First-principles data

When tetragonal Au₃Cu₄Si (P4/mmm, #123) (at 3 GPa) is calculated with rSCAN, the DOS near EF (about ±0.2 eV) is 0.279 states/eV per atom.

We ran HSE on delta-TaN (Fm-3m) (at 2.5 GPa) and found that its DOS near EF (about ±0.2 eV) is 0.308 states/eV per atom and its mean magnitude of the group velocity on the Fermi surface is 12.14 10⁵ m/s.